Calculated properties

AbA/CaC/AcA/CbC-stacked 4-layer MoS2, stacking written from the bottom layer up, anion sites capitalized by rev-vdW-DF2 (remark: not checked against measurements) -> mean on-site electrostatic potential of layer 2 with respect to that of layer 1 (layers labeled from the bottom) 69.9 mV, mean on-site electrostatic potential of layer 3 with respect to that of layer 2 (layers labeled from the bottom) 0.0 mV, mean on-site electrostatic potential of layer 4 with respect to that of layer 3 (layers labeled from the bottom) -69.9 mV
5-layer stack of WSe2 in AbA BcB AbA BcB CaC stacking, stacking written from the bottom layer up, anion sites capitalized by r2SCAN+rVV10 (remark: not checked against measurements) -> mean on-site electrostatic potential of layer 2 with respect to that of layer 1 (layers labeled from the bottom) -38.9 mV, areal density of electrons transferred upward from layer 1 to layer 2 1.36 ×10¹² cm⁻², mean on-site electrostatic potential of layer 3 with respect to that of layer 2 (layers labeled from the bottom) 46.7 mV, areal density of electrons transferred upward from layer 2 to layer 3 -1.48 ×10¹² cm⁻², mean on-site electrostatic potential of layer 4 with respect to that of layer 3 (layers labeled from the bottom) -48.1 mV, areal density of electrons transferred upward from layer 3 to layer 4 1.47 ×10¹² cm⁻²
5-layer stack of BN in Ab Bc Ca Ac Ba stacking, stacking written from the bottom layer up, anion sites capitalized by r2SCAN+rVV10 (remark: not checked against measurements) -> mean on-site electrostatic potential of layer 2 with respect to that of layer 1 (layers labeled from the bottom) 143.0 mV, areal density of electrons transferred upward from layer 1 to layer 2 -3.27 ×10¹² cm⁻², mean on-site electrostatic potential of layer 3 with respect to that of layer 2 (layers labeled from the bottom) 125.1 mV, areal density of electrons transferred upward from layer 2 to layer 3 -3.24 ×10¹² cm⁻², mean on-site electrostatic potential of layer 4 with respect to that of layer 3 (layers labeled from the bottom) -1.8 mV, areal density of electrons transferred upward from layer 3 to layer 4 0.01 ×10¹² cm⁻²
5-layer stack of WS2 in AbA CaC AcA CaC AcA stacking, stacking written from the bottom layer up, anion sites capitalized by r2SCAN+rVV10 (remark: not checked against measurements) -> mean on-site electrostatic potential of layer 2 with respect to that of layer 1 (layers labeled from the bottom) 60.8 mV, areal density of electrons transferred upward from layer 1 to layer 2 -1.72 ×10¹² cm⁻², mean on-site electrostatic potential of layer 3 with respect to that of layer 2 (layers labeled from the bottom) 0.1 mV, areal density of electrons transferred upward from layer 2 to layer 3 0.03 ×10¹² cm⁻², mean on-site electrostatic potential of layer 4 with respect to that of layer 3 (layers labeled from the bottom) -0.3 mV, areal density of electrons transferred upward from layer 3 to layer 4 0.00 ×10¹² cm⁻²
few-layer MoSe2 (N = 4) stacked as AbA–BaB–AcA–CaC, stacking written from the bottom layer up, anion sites capitalized by HSE06 on r2SCAN+rVV10 geometries (remark: not checked against measurements) -> mean on-site electrostatic potential of layer 2 with respect to that of layer 1 (layers labeled from the bottom) 7.3 mV, mean on-site electrostatic potential of layer 3 with respect to that of layer 2 (layers labeled from the bottom) -46.4 mV, mean on-site electrostatic potential of layer 4 with respect to that of layer 3 (layers labeled from the bottom) -8.7 mV
4-layer stack of H-MoTe2 in AbA BcB CaC AcA stacking, stacking written from the bottom layer up, anion sites capitalized by r2SCAN+rVV10 (remark: not checked against measurements) -> mean on-site electrostatic potential of layer 2 with respect to that of layer 1 (layers labeled from the bottom) -44.8 mV, areal density of electrons transferred upward from layer 1 to layer 2 1.44 ×10¹² cm⁻², mean on-site electrostatic potential of layer 3 with respect to that of layer 2 (layers labeled from the bottom) -51.2 mV, areal density of electrons transferred upward from layer 2 to layer 3 1.55 ×10¹² cm⁻², mean on-site electrostatic potential of layer 4 with respect to that of layer 3 (layers labeled from the bottom) -7.8 mV, areal density of electrons transferred upward from layer 3 to layer 4 0.11 ×10¹² cm⁻²
4-layer stack of InSe in AbbA CaaC AccA CaaC stacking, stacking written from the bottom layer up, anion sites capitalized by LDA (remark: not checked against measurements) -> mean on-site electrostatic potential of layer 2 with respect to that of layer 1 (layers labeled from the bottom) 33.3 mV, mean on-site electrostatic potential of layer 3 with respect to that of layer 2 (layers labeled from the bottom) -3.5 mV, mean on-site electrostatic potential of layer 4 with respect to that of layer 3 (layers labeled from the bottom) -19.4 mV